First-principles data

Compound & Space group & System & Theory & Remark & Principal ¹⁷O hyperfine value (smallest in size) [MHz] & Principal ¹⁷O hyperfine value (middle in size) [MHz] & Principal ¹⁷O hyperfine value (largest in size) [MHz] & Core-polarization part of the isotropic ¹⁷O hyperfine coupling [MHz] \\
\hline
HfZrO4 (HZO) & Pc, no. 7 & W-for-Hf substitution complexed with an O interstitial, polar orthorhombic phase, Hf and Zr in alternate (001) planes, charge -1, spin 1/2, about C1 symmetry, nucleus: O with 1 W at 2.10 Å, 2 Zr at 2.22 to 2.38 Å and 1 Hf at 2.31 Å, 2.1 Å from the atom with the most spin & HSE06 & - & 5.53 & 6.21 & -9.98 & 2.37 \\
bixbyite indium oxide & Ia-3, no. 206 & N-for-O substitution complexed with a Sn-for-In substitution, charge +1, spin 1/2, on the In site with 6 O at a mean 2.18 Å, about C1 symmetry, nucleus: O with 4 In at 2.16 to 2.23 Å, 2.81 Å from the atom with the most spin & HSE06 & - & -4.11 & -4.48 & -28.4 & 6.64 \\
tetragonal SrTiO3 & I4/mcm & Mo on Ti's site, charge +1, spin 1/2, about C1 symmetry, nucleus: O with 1 Ti at 1.93 Å, 1 Mo at 2.00 Å and 2 Sr at 2.70 to 2.76 Å, 2.0 Å from the atom with the most spin & HSE06 & some of the distortion may be the host's own & 6.06 & 7.37 & -11.2 & 3.67 \\
beta-gallium oxide & C2/m, no. 12 & Zn-for-Ga substitution complexed with Li in an interstitial position, charge +2, spin 1, on the Ga site with 4 O at a mean 1.84 Å, about Cs symmetry, nucleus: O with 1 Li at 1.89 Å and 2 Ga at 1.89 to 2.02 Å, with the most spin, mean of 2 alike & HSE06 & - & 23.1 & 23.8 & -156 & 51.0 \\
rutile germanium dioxide & P42/mnm, no. 136 & Si-for-Ge substitution complexed with a Ge monovacancy, charge -2, spin 1, about C1 symmetry, nucleus: O with 2 Ge at 1.77 to 1.78 Å, 2.91 Å from the atom with the most spin & HSE06 & - & -1.69 & -2.20 & -6.90 & 1.29 \\
corundum (alumina) & - & Ca-for-Al substitution complexed with a Hf-for-Al substitution, charge +1, spin 1/2, about C1 symmetry, nucleus: O with 3 Al at 1.86 to 1.94 Å, 1 O at 2.12 Å and 1 Ca at 2.13 Å, 2.12 Å from the atom with the most spin & HSE06 & - & 1.08 & 1.61 & -218 & 60.9 \\
wurtzite ZnO & P63mc & Re on Zn's site, charge +2, spin 3/2, about Cs symmetry, nucleus: O with 1 Re at 1.98 Å and 3 Zn at 1.99 to 2.09 Å, 1.98 Å from the atom with the most spin, mean of 2 alike & HSE06 & - & -4.71 & -15.7 & -22.1 & 4.42 \\
cubic Y2O3 & Ia-3 & Ti on Y's site, charge +2, spin 1/2, on the Y site with 6 O at a mean 2.28 Å, about C1 symmetry, nucleus: O with 1 Ti at 1.90 Å and 3 Y at 2.40 to 2.54 Å, 2.83 Å from the atom with the most spin & HSE06 & - & 0.79 & 0.85 & -24.9 & 7.36 \\